DFT results

InAl$_{2}$As$_{3}$ (Cmc2$_{1}$, orthorhombic)
functional: PBEsol
energy of mixing from InAs and AlAs in the P3m1 structure: -1.038 meV/atom

InAl$_{5}$As$_{6}$ (P31m, trigonal)
functional: LDA
remark: doubtful: it includes the strain energy of another functional's geometry
energy of mixing from InAs and AlAs in the P3m1 structure: 1.209 meV/atom